Simulation summary

crystal; space group; system; functional; remark; result
IrMg3Y3Zn2; P31m; V_Zn (q = 0) center, 27 atoms/cell; r2SCAN meta-GGA; -; density of states within about 0.4 eV of the Fermi energy 0.836 states/eV per atom
Cu4Sc3Y; P4/mmm; Nb_Sc center (site 3 of 3), 1 out of 12; DFT (PBEsol); doubtful: the average over energy may be far from the value at the Fermi level itself, and can even change the other way; density of states within about 0.4 eV of the Fermi energy 0.860 states/eV per atom
AgAl4Cu15; P4/mmm; Ge_Al center (site 2 of 2), 25% Ge-doped; DFT (PBEsol); -; density of states within about 0.4 eV of the Fermi energy 0.298 states/eV per atom
CuTi6Zn; P4/mmm; Pd_Cu center, 1 out of 4; r2SCAN meta-GGA; -; density of states within about 0.4 eV of the Fermi energy 1.275 states/eV per atom
As3La2NiRh4; C222; Pb_As center (4-fold site), 1 out of 9; rVV10; -; "density of states within about 0.4 eV of the Fermi energy 0.851 states/eV per atom; net spin magnetisation per cell 0.006 Bohr magnetons; maximum site-projected spin moment 0.001 Bohr magnetons"
IrSb2Zr6; P31m; V_Sb (q = 0) center, 27 atoms/cell; HISS; -; density of states within about 0.4 eV of the Fermi energy 0.636 states/eV per atom
CaPdRhGe2; I-4m2; neutral Rh-on-Ge antisite, 25-atom cell; HSE06 hybrid DFT; -; density of states within about 0.4 eV of the Fermi energy 0.395 states/eV per atom
Co7Ni2Cu; P3m1; -; DFT-LDA; -; "density of states within about 0.4 eV of the Fermi energy 1.101 states/eV per atom; spin polarization P close to the Fermi level -35.51 %; maximum site-projected spin moment 1.495 Bohr magnetons"
GaPRu2; P4/mmm; V_Ga (q = 0) center, 32 atoms/cell; r2SCAN meta-GGA; doubtful: the average over energy may be far from the value at the Fermi level itself, and can even change the other way; density of states within about 0.4 eV of the Fermi energy 0.325 states/eV per atom
Sr2Pt3Sn; R-3m; Ba substituting for Sr, 1 in 8; OFR2; -; density of states within about 0.4 eV of the Fermi energy 0.450 states/eV per atom
Hf2NbO8Ti; Pmm2; -; r2SCAN meta-GGA; -; density of states within about 0.4 eV of the Fermi energy 0.135 states/eV per atom
AgPd2Zr; P4/mmm; V_Ag (q = 0) center, 32 atoms/cell; DFT (PBEsol); -; density of states within about 0.4 eV of the Fermi energy 0.443 states/eV per atom